We ran RPBE//rev-vdW-DF2 on Si-terminated C54-TiSi2(111) with an adlayer of CH3C (surface cell area 1.36 nm²) (remark: not checked against measurements; the surface itself rearranges) and found that its adlayer formation energy per adsorbate at 7.3/nm², with gaseous CH4 and H2 as reference states is 2.80 eV, its adlayer formation energy per adsorbate at 9.5/nm², with gaseous CH4 and H2 as reference states is 3.10 eV and its adlayer formation energy per adsorbate at 11.0/nm², with gaseous CH4 and H2 as reference states is 3.44 eV.

We ran optB88-vdW//rev-vdW-DF2 on the CH* adlayer on hexagonal MoSi2(10-11) (Si termination) (surface cell area 1.07 nm²) (remark: not checked against measurements; at best metastable in rev-vdW-DF2; lies above a mixture of thinner and denser layers in rev-vdW-DF2) and found that its adlayer formation energy per adsorbate at 11.2/nm², with gaseous CH4 and H2 as reference states is 1.43 eV.

We ran rev-vdW-DF2 on a layer of adsorbed methylcyclopentadienyl on Rh(211) (surface cell area 1.07 nm²) (remark: not checked against measurements) and found that its adlayer formation energy per adsorbate at 0.9/nm², with gaseous CH4 and H2 as reference states is 3.87 eV, its adlayer formation energy per adsorbate at 1.9/nm², with gaseous CH4 and H2 as reference states is 3.94 eV and its adlayer formation energy per adsorbate at 2.8/nm², with gaseous CH4 and H2 as reference states is 4.21 eV.

We ran RPBE//rev-vdW-DF2 on the molybdenum (110) surface with adsorbed SiH3 (surface cell area 1.12 nm²) (remark: at best metastable in rev-vdW-DF2) and found that its adlayer formation energy per adsorbate at 3.6/nm², with gaseous SiH4 and H2 as reference states is -1.63 eV, its adlayer formation energy per adsorbate at 4.5/nm², with gaseous SiH4 and H2 as reference states is -1.57 eV, its adlayer formation energy per adsorbate at 5.3/nm², with gaseous SiH4 and H2 as reference states is -1.51 eV, its adlayer formation energy per adsorbate at 6.2/nm², with gaseous SiH4 and H2 as reference states is -1.34 eV and its adlayer formation energy per adsorbate at 7.1/nm², with gaseous SiH4 and H2 as reference states is -1.07 eV.

When an adlayer of SiH3 on Ru(10-11) (0.93 nm² cell) is calculated with RPBE//rev-vdW-DF2 (remark: at best metastable in rev-vdW-DF2), the adlayer formation energy per adsorbate at 1.1/nm², with gaseous SiH4 and H2 as reference states is -1.98 eV, the adlayer formation energy per adsorbate at 2.2/nm², with gaseous SiH4 and H2 as reference states is -1.91 eV, the adlayer formation energy per adsorbate at 3.2/nm², with gaseous SiH4 and H2 as reference states is -1.83 eV, the adlayer formation energy per adsorbate at 4.3/nm², with gaseous SiH4 and H2 as reference states is -1.75 eV, the adlayer formation energy per adsorbate at 5.4/nm², with gaseous SiH4 and H2 as reference states is -1.53 eV and the adlayer formation energy per adsorbate at 6.5/nm², with gaseous SiH4 and H2 as reference states is -1.05 eV.

When an adlayer of CoCp on Co/Si-terminated CoSi2(110) (1.21 nm² cell) is calculated with r²SCAN+rVV10//rev-vdW-DF2 (remark: not checked against measurements; the program warned about an electronic state), the E_form per adsorbate (mean, 4.9 nm⁻², reference states Co(s), CH4(g), H2(g)) is 6.32 eV.